an O vacancy with added 2 F near the interface of monoclinic HfO2(001) on amorphous SiO2, 5.9 Å into the monoclinic HfO2 from interface 1
functional: DFT (r2SCAN)
remark: one site in one model; its depth differs with its charge; the same calculation in HSE06 missed its lab check
CTL (+1/0) relative to the m-HfO<sub>2</sub> VBM: 0.67 eV